First-principles data

When a cobalt adatom on aluminum (111) is calculated with RPBE (remark: the same calculation in r2SCAN+rVV10 missed its lab check on barriers; functionals disagree on its spin), the hopping barrier along the easiest diffusion direction is 0.163 eV.
We ran RPBE on an aluminum adatom on copper (100) (remark: the same calculation in r2SCAN+rVV10 missed its lab check on barriers) and found that its hopping barrier along the easiest diffusion direction is 0.481 eV and its adatom–surface atom exchange barrier, Eex is 0.579 eV.
We ran RPBE on a single Co adatom on Ta(110) with both in-plane lattice constants reduced by 1.5% (remark: not checked against measurements; functionals disagree on its spin) and found that its hopping barrier along the easiest diffusion direction is 0.496 eV.
When a single Cu adatom on monolayer MoS2 under 3% of biaxial tension is calculated with r2SCAN+rVV10 (remark: this method missed its lab check on barriers; may depend on the cell and k-mesh), the hopping barrier along the easiest diffusion direction is 0.445 eV.
When a molybdenum adatom on rhodium (110) is calculated with r2SCAN+rVV10 (remark: this method missed its lab check on barriers; the adatom is metastable, as it's lower once it enters or rearranges the surface; the slab's magnetism may be an artefact), the hopping barrier along the easiest diffusion direction is 0.357 eV, the hopping diffusion barrier along the second easiest direction is 1.681 eV and the adatom–surface atom exchange barrier, Eex is 0.345 eV.
When a single Mo adatom on the Ru(0001) surface whose outermost layer is one-quarter Zn is calculated with DFT-PBEsol (remark: not checked against measurements; the added element's arrangement is assumed), the hopping barrier along the easiest diffusion direction is 1.655 eV.
When Cu/Ag(2 ML)/Mo(110) (single adatom, pseudomorphic film) is calculated with r2SCAN+rVV10 (remark: not checked against measurements; probably depends on the cell's size; the added element's arrangement is assumed), the hopping barrier along the easiest diffusion direction is 0.310 eV.
When a Mo monomer on bare ZrN(100) is calculated with rev-vdW-DF2 (remark: the same calculation in r2SCAN+rVV10 missed its lab check on barriers; the program warned about an electronic state), the hopping barrier along the easiest diffusion direction is 1.274 eV.